Computed values

Task: estimate the r2SCAN meta-GGA result for half-Heusler PdSbSc (elements: metals) (remark: another defect is cheaper).
Answer: energy of the cheapest swap of two unlike atoms 5.82 eV

Task: estimate the r2SCAN meta-GGA result for SnTaN2 (space group P63/mmc).
Answer: volume 13.8 Å³ per atom

Task: estimate the r2SCAN meta-GGA result for the (001) surface of Ti5V4C6 (space group C2/m).
Answer: surface energy 2.34 J/m²

Task: estimate the r2SCAN meta-GGA result for the (010) surface of Zr3AlSi5 (space group Cmcm).
Answer: work function 4.05 eV

Q: What does r2SCAN meta-GGA give for the (10-11) surface of LiRhAl2 (space group R-3m)?
A: The work function is 3.46 eV.

Task: estimate the r2SCAN meta-GGA result for the (301) surface of CoN (space group P42/mnm).
Answer: surface energy 1.31 J/m²

Q: What does r2SCAN+rVV10 give for F3Nb10S18 (space group P3m1, trigonal) (remark: the magnetic order is undecided)?
A: The largest atomic moment is 0.29 μB, the magnetisation is 0.02 T and the size of the spin polarisation at Fermi level is 54 %.

Task: estimate the r2SCAN+rVV10 result for the (10-14) surface of Pb2(BF4)F3 (space group R-3m) (remark: perhaps lowered by a distortion).
Answer: surface energy 0.13 J/m²

Task: estimate the r2SCAN+rVV10 result for Ba8CaAg3Bi4O24 (space group Pm-3m).
Answer: density 7.42 g/cm³, energy above competing phases 58 meV/atom, cohesive energy 4.58 eV/atom and states at Fermi level 0.24 per eV per atom

Task: estimate the r2SCAN+U+rVV10 result for Al16Cu16O41Si4 (space group Cm, monoclinic).
Answer: volume 10.4 Å³ per atom

Q: What does r2SCAN meta-GGA give for CuAl2-type BMo2?
A: The shear modulus is 157 GPa and the Young's modulus is 402 GPa.

Q: What does r2SCAN meta-GGA give for Ni16Ge15Te (space group Pm)?
A: The volume is 13.9 Å³ per atom.

Task: estimate the r2SCAN meta-GGA result for Ba23HgSb8(BO3)8 (space group P3m1).
Answer: volume 24.9 Å³ per atom

Q: What does r2SCAN+rVV10 give for a (001)-oriented surface of Mg2PdTe2 (space group I-42d, tetragonal)?
A: The surface energy is 0.63 J/m².

Task: estimate the r2SCAN meta-GGA result for KCa2Mo2O8(OH)·H2O (space group Cm).
Answer: hole self-trapping energy 1.37 eV, depth of the self-trapped hole's level 2.96 eV and depth of the level of a hole self-trapped on O 2.96 eV

Task: estimate the r2SCAN meta-GGA result for B4Li (space group P2/m, monoclinic).
Answer: volume 9.1 Å³ per atom

Task: estimate the r2SCAN+rVV10 result for a (111)-oriented surface of Cs7InSe16Zn12 (space group P1, triclinic).
Answer: surface energy 0.45 J/m²

Q: What does DFT-LDA give for InNi3Sb2Zr3 (space group Imm2, orthorhombic)?
A: The bulk modulus is 145 GPa.

Q: What does r2SCAN meta-GGA give for O7Ti2W (space group C2/m, monoclinic)?
A: The bulk modulus is 152 GPa.

Q: What does r2SCAN+rVV10 give for Ca3Ga3S16Sc8 (space group R-3m, rhombohedral)?
A: The volume is 21.3 Å³ per atom.

Q: What does r2SCAN meta-GGA give for the (110) surface of Sr2Bi2O7 (space group Imma) (remark: may be polar)?
A: The surface energy is 1.06 J/m².

Task: estimate the r2SCAN meta-GGA result for FeV3 (space group Fm-3m, cubic).
Answer: net moment 0.17 μB per atom

Task: estimate the r2SCAN meta-GGA result for a (110)-oriented surface of B31GaN32 (space group P-43m, cubic).
Answer: surface energy 2.75 J/m²

Task: estimate the r2SCAN+rVV10 result for GeHfNa2O5 (space group Cmc21, orthorhombic).
Answer: energy above competing phases 11 meV/atom

Q: What does HSEsol give for AlGa3N4 (space group P21/m, monoclinic)?
A: The calculated band gap is 3.17 eV.
Experiment gives Al0.25Ga0.75N (alloy) an optical gap of 4.2 eV (film, nanostructure, 10 K, approximate absorption edge, waveguide layer in GaN quantum dot heterostructure, photoluminescence excitation).

Task: estimate the r2SCAN meta-GGA result for Hf2Sc2Si3Zr (space group Cmcm, orthorhombic).
Answer: net moment 0.00 μB per atom

Task: estimate the r2SCAN meta-GGA result for the (213) surface of Rh2HfGe (space group I4/mmm).
Answer: surface energy 1.81 J/m²

Q: What does r2SCAN meta-GGA give for LaMo6S4Se4 (space group P1, triclinic)?
A: The calculated band gap is 0.00 eV.

Task: estimate the r2SCAN+U result for Fe2MoO12W2 (space group C2/c, monoclinic).
Answer: calculated band gap once filled with Li 0.93 eV

Q: What does r2SCAN meta-GGA give for a (001)-oriented surface of AlFe4Mn (space group Pmma, orthorhombic)?
A: The surface energy is 1.55 J/m².

Task: estimate the HSEsol result for BiCu7K40O16Se8 (space group Fmm2, orthorhombic).
Answer: net moment 0.00 μB per atom

Q: What does r2SCAN meta-GGA give for BaKNiO6U (space group P4/nmm, tetragonal) (element: O)?
A: The energy of a vacancy of O in a face is 2.12 eV.